rhombohedral Ir3Co4 in R3m, substitutional Ru on the Co site (site 3 of 4), 6.25% Ru by GGA-PBEsol => near-Fermi-level density of states (DOS, window half-width ≈ 0.4 eV) 1.226 states/eV per atom, spin polarisation near the Fermi level -22.66 %, net magnetic moment of the simulation cell (spin only) 24.32 μ_B, largest local magnetic moment (spin contribution) 1.820 μ_B